r²SCAN+D3(BJ) run on monoclinic rubidium gallium scandium oxide Rb₂GaScO₄ (P2/m) finished: static relative permittivity = 16.1
PBEsol run on trigonal rubidium cadmium iridium bromide RbCdIrBr₆ (P312) finished: static relative permittivity = 6.4
r2SCAN run on Cs2NaIrCl6 (Fm-3m) finished: static relative permittivity = 6.2
r2SCAN run on R-Nb2O5 (C2/m), -2% uniaxial strain along [010] finished: static relative permittivity = 19.1; vs measured: unstrained Nb2O5 (amorphous): static permittivity = 40
r2SCAN run on rhombohedral H1 Na1 Se1 Zn1 (R3̄m), biaxially strained by +1.5% in the (112̄0) plane finished: static relative permittivity = 10.1
PBEsol run on orthorhombic magnesium zirconium titanium oxide MgZrTiO₅ (Cmc2₁) finished: static relative permittivity = 21.5
r2SCAN run on CsK3Ag2As2 (Pm) finished: static relative permittivity = 11.3
r2SCAN run on NaLuPo2 (R-3m) finished: static relative permittivity = 15.5